Crystal; Case; Functional; Remark; Formation energy standard deviation among defect sites, charge +1 [eV]; Formation energy standard deviation among defect sites, charge -1 [eV]
single N-for-O substitution in a low-density model of amorphous InGaZnO₄ at 5.24 g/cm³; Fermi level at the CB minimum, reservoirs ½N₂ and ½O₂; HSE06; "a learned potential made the glass; not checked against measurements, and a related check on crystals missed"; 0.38; 0.33